DFT results

| compound | system | method | remark | electrostatic potential step (vacuum above minus below) [mV] |
|---|---|---|---|---|
| an antiparallel bilayer of CdCl2 on GaSe in AbbA BaC stacking | sites lettered from the bottom, anions in capitals, strained to a common lattice | HSE06-D3(BJ) on r2SCAN+rVV10 geometries | not checked against measurements | 50.2 |